| crystal | space group | experiment | theory | remark | result |
|---|---|---|---|---|---|
| Ni<sub>2</sub>BaGe<sub>2</sub>O<sub>7</sub> | No. 139 | - | r2SCAN | not the ground state | density 6.610 g/cm³; mean distance to the nearest neighbour 2.006 Å; lattice constant a 3.994 Å; lattice constant c 16.12 Å; mean distance from the Ge site to its 6 nearest neighbours 1.950 Å |
| Cu<sub>2</sub>Mg<sub>2</sub>Cd | No. 139 | - | r2SCAN | - | density 5.247 g/cm³; mean distance to the nearest neighbour 2.577 Å; lattice constant a 3.993 Å; lattice constant c 11.44 Å; mean distance from the Cd site to its 16 nearest neighbours 3.267 Å |
| Zr2AuZn | P4mm | - | r2SCAN | - | density 9.553 g/cm³; mean distance to the nearest neighbour 2.860 Å; lattice constant a 3.450 Å; lattice constant c 6.496 Å; mean distance from the Zn site to its 9 nearest neighbours 2.872 Å |
| HfSrO<sub>3</sub> | No. 12 | HfSrO3 (orthorhombic perovskite, Pnma): density = 7.6 g/cm³ | r2SCAN | - | density 6.910 g/cm³; mean distance to the nearest neighbour 2.099 Å; lattice constant b 3.871 Å; lattice constant c 6.763 Å; β of the conventional cell 96.54 °; mean distance from the Hf site to its 6 nearest neighbours 2.110 Å |
| Ag<sub>2</sub>Cs<sub>3</sub>Cl | No. 123 | - | HSE06 | - | density 4.151 g/cm³; mean distance to the nearest neighbour 3.785 Å; lattice constant a 4.370 Å; lattice constant c 13.61 Å; mean distance from the Cl site to its 8 nearest neighbours 3.695 Å |
| SiSe<sub>2</sub> | No. 186 | SiSe2 (phase not stated): density = 3.665 g/cm³ | r2SCAN+rVV10 | - | density 4.742 g/cm³; mean distance to the nearest neighbour 2.464 Å; lattice constant a 3.485 Å; lattice constant c 12.39 Å; mean distance from the Si site to its 6 nearest neighbours 2.464 Å |
| ordered Hg<sub>0.5</sub>Zn<sub>0.5</sub>O | No. 160 | - | r2SCAN | - | density 8.691 g/cm³; mean distance to the nearest neighbour 2.027 Å; lattice constant a 3.327 Å; lattice constant c 35.62 Å; mean distance from the O site to its 4 nearest neighbours 2.120 Å |
| CdPdY<sub>2</sub> | No. 123 | - | r2SCAN | - | density 6.942 g/cm³; mean distance to the nearest neighbour 3.087 Å; lattice constant a 3.566 Å; lattice constant c 7.461 Å; mean distance from the Cd site to its 8 nearest neighbours 3.245 Å |
| NaCaLaCl6 | P3 | - | r2SCAN | - | density 3.223 g/cm³; mean distance to the nearest neighbour 2.875 Å; lattice constant a 7.501 Å; lattice constant c 4.386 Å; mean distance from the Cl site to its 12 nearest neighbours 3.263 Å |
| Sc6Sn2N | P-3m1 | - | r2SCAN | - | density 4.791 g/cm³; mean distance to the nearest neighbour 2.415 Å; lattice constant a 6.335 Å; lattice constant c 5.197 Å; mean distance from the N site to its 6 nearest neighbours 2.200 Å |
| AgK<sub>5</sub>O<sub>2</sub>Te | No. 123 | - | r2SCAN | - | density 2.858 g/cm³; mean distance to the nearest neighbour 2.563 Å; lattice constant a 5.369 Å; lattice constant c 9.330 Å; mean distance from K to its 2 nearest neighbours 2.689 Å |
| half-Heusler ZnLiAs | - | density = 4.58 g/cm³ (zincblende), a = 5.92 Å (antifluorite type) | r2SCAN | - | density 4.748 g/cm³; mean distance to the nearest neighbour 2.557 Å; lattice constant a 5.906 Å; mean distance from the As site to its 8 nearest neighbours 2.557 Å |
| Y<sub>3</sub>Ca | No. 123 | - | r2SCAN | - | density 3.595 g/cm³; mean distance to the nearest neighbour 3.579 Å; lattice constant a 3.677 Å; lattice constant c 10.48 Å; shortest distance from Y to another atom 3.546 Å |
| AlTa<sub>2</sub> | No. 139 | AlTa2 (P42/mnm): density = 12.774 g/cm³ (X-ray) | r2SCAN | - | density 12.44 g/cm³; mean distance to the nearest neighbour 2.827 Å; lattice constant a 3.421 Å; lattice constant c 8.870 Å; mean distance from the Al site to its 10 nearest neighbours 2.862 Å |
| ScLaSe<sub>3</sub> | No. 62 | - | r2SCAN | - | density 5.384 g/cm³; mean distance to the nearest neighbour 2.738 Å; lattice constant a 7.552 Å; lattice constant b 10.06 Å; lattice constant c 6.831 Å; mean distance from the Sc site to its 6 nearest neighbours 2.692 Å |
| GaPtV | No. 189 | - | r2SCAN | doubtful | density 12.03 g/cm³; lattice constant a 7.383 Å; lattice constant c 2.769 Å; mean distance from the Pt site to its 11 nearest neighbours 2.686 Å |
| ordered NiAl<sub>0.75</sub>In<sub>1.25</sub> | No. 215 | - | r2SCAN | - | density 6.907 g/cm³; mean distance to the nearest neighbour 2.569 Å; lattice constant a 5.981 Å; mean distance from In to its 4 nearest neighbours 2.603 Å; mean distance from Al to its 4 nearest neighbours 2.569 Å |
| PdIrZr<sub>6</sub> | No. 139 | - | r2SCAN | - | density 8.561 g/cm³; mean distance to the nearest neighbour 2.930 Å; lattice constant a 4.702 Å; lattice constant c 14.84 Å; mean distance from the Zr site to its 14 nearest neighbours 3.220 Å |
| HfTaCu | I4mm | - | r2SCAN | - | density 13.51 g/cm³; mean distance to the nearest neighbour 2.738 Å; lattice constant a 3.122 Å; lattice constant c 10.67 Å; mean distance from the Ta site to its 13 nearest neighbours 2.965 Å |
| PtFeP | No. 129 | - | r2SCAN | - | density 12.26 g/cm³; mean distance to the nearest neighbour 2.205 Å; lattice constant a 3.670 Å; lattice constant c 5.673 Å; mean distance from the Pt site to its first shell of neighbours 2.259 Å |
| La<sub>3</sub>K<sub>3</sub>S<sub>3</sub>Te<sub>2</sub>Se | No. 8 | - | r2SCAN | - | density 4.057 g/cm³; mean distance to the nearest neighbour 3.073 Å; lattice constant a 7.703 Å; lattice constant b 13.34 Å; lattice constant c 8.101 Å; β of the conventional cell 108.5 ° |
| AlCuNiSc | No. 216 | - | r2SCAN | - | density 5.722 g/cm³; mean distance to the nearest neighbour 2.635 Å; lattice constant a 6.086 Å; mean distance from the Sc site to its 8 nearest neighbours 2.635 Å |
| PbCu<sub>2</sub>Ge<sub>3</sub>As<sub>6</sub> | No. 1 | - | r2SCAN | - | density 5.962 g/cm³; mean distance to the nearest neighbour 2.409 Å; lattice constant a 6.958 Å; lattice constant b 6.972 Å; lattice constant c 6.998 Å; mean distance from Ge to its 4 nearest neighbours 2.478 Å |
| Zn<sub>2</sub>PdLaSi | No. 107 | - | r2SCAN | - | density 7.064 g/cm³; mean distance to the nearest neighbour 2.626 Å; lattice constant a 4.200 Å; lattice constant c 10.77 Å; mean distance from the Zn site to its 4 nearest neighbours 2.571 Å |
| Ga<sub>3</sub>PdSc<sub>3</sub>Ge<sub>2</sub> | No. 189 | - | r2SCAN | - | density 6.317 g/cm³; mean distance to the nearest neighbour 2.653 Å; lattice constant a 6.669 Å; lattice constant c 4.065 Å; mean distance from the Pd site to its 9 nearest neighbours 2.661 Å |
| TlHI<sub>2</sub> | No. 15 | - | r2SCAN+rVV10 | - | density 5.228 g/cm³; mean distance to the nearest neighbour 2.197 Å; lattice constant a 10.70 Å; lattice constant b 5.876 Å; lattice constant c 10.25 Å; β of the conventional cell 115.0 ° |
| HfTiN | P3m1 | - | r2SCAN | - | density 9.507 g/cm³; mean distance to the nearest neighbour 2.160 Å; lattice constant a 3.125 Å; lattice constant c 4.965 Å; mean distance from the Ti site to its 3 nearest neighbours 2.126 Å |
| AlN | No. 136 | AlN (wurtzite, P63mc): density = 3.3 g/cm³ (298 K) | HSE06 | - | density 3.152 g/cm³; mean distance to the nearest neighbour 1.862 Å; lattice constant a 5.281 Å; lattice constant c 3.097 Å; mean distance from Al to its 4 nearest neighbours 1.886 Å |
| GeS2 | Ibam | GeS2 (phase not stated): density = 3.01 g/cm³ | r2SCAN+D3(BJ) | - | density 2.949 g/cm³; mean distance to the nearest neighbour 2.226 Å; lattice constant a 5.910 Å; lattice constant b 8.909 Å; lattice constant c 5.850 Å; mean distance from the Ge site to its 4 nearest neighbours 2.226 Å |
| GaMoHf | No. 107 | - | r2SCAN | - | density 11.09 g/cm³; mean distance to the nearest neighbour 2.778 Å; lattice constant a 3.410 Å; lattice constant c 8.861 Å; mean distance from the Hf site to its 10 nearest neighbours 2.871 Å |
| H<sub>2</sub>ScBr<sub>5</sub> | No. 1 | - | r2SCAN+D3(BJ) | - | density 3.616 g/cm³; mean distance to the nearest neighbour 1.907 Å; lattice constant a 5.264 Å; lattice constant b 6.655 Å; lattice constant c 6.711 Å; mean distance from the Sc site to its 4 nearest neighbours 2.596 Å |
| CoNb | No. 10 | - | r2SCAN | - | density 9.069 g/cm³; mean distance to the nearest neighbour 2.586 Å; lattice constant a 4.652 Å; lattice constant b 2.738 Å; lattice constant c 6.818 Å; β of the conventional cell 106.2 ° |